- FeMn (Pm-3m): WC near-Fermi-level density of states (DOS, window half-width ≈ 0.2 eV) 1.235 states/eV per atom, average Fermi velocity 2.936 10⁵ m/s, spin polarization ratio near the Fermi energy 49.29 %, highest spin magnetic moment among all atomic sites 1.813 μ_B
- trigonal Ga2Al2N3Sb (P3m1, No. 156): LAK near-Fermi-level density of states (DOS, window half-width ≈ 0.2 eV) 0.125 states/eV per atom
- tetragonal CuCoAl2 intermetallic (P4/mmm, No. 123), in the TiCoAl2 lattice: GGA-PBEsol near-Fermi-level density of states (DOS, window half-width ≈ 0.2 eV) 0.646 states/eV per atom, average Fermi velocity 4.244 10⁵ m/s
- tetragonal LaFe2P2 (lanthanum iron phosphide) (I4/mmm, No. 139): GGA-PBE near-Fermi-level density of states (DOS, window half-width ≈ 0.2 eV) 0.750 states/eV per atom
- tetragonal Hg2Cd intermetallic (I4/mmm, No. 139): r2SCAN meta-GGA near-Fermi-level density of states (DOS, window half-width ≈ 0.2 eV) 0.289 states/eV per atom, average Fermi velocity 11.03 10⁵ m/s
- trigonal LaY intermetallic (P3m1, No. 156): r2SCAN meta-GGA near-Fermi-level density of states (DOS, window half-width ≈ 0.2 eV) 1.494 states/eV per atom
- cubic Fe3Sn intermetallic (Pm-3m, No. 221): GGA-PBE near-Fermi-level density of states (DOS, window half-width ≈ 0.2 eV) 0.791 states/eV per atom, average Fermi velocity 3.002 10⁵ m/s, spin polarization ratio near the Fermi energy -21.47 %, arithmetic mean of the Voigt and Reuss shear moduli 59.23 GPa, Young's modulus (Voigt–Reuss–Hill average) 153.3 GPa, elastic stiffness coefficient c11 166.7 GPa
- NbWS2Se2, sheet, +1.5% biaxial strain in its plane: DFT-LDA near-Fermi-level density of states (DOS, window half-width ≈ 0.2 eV) 0.551 states/eV per atom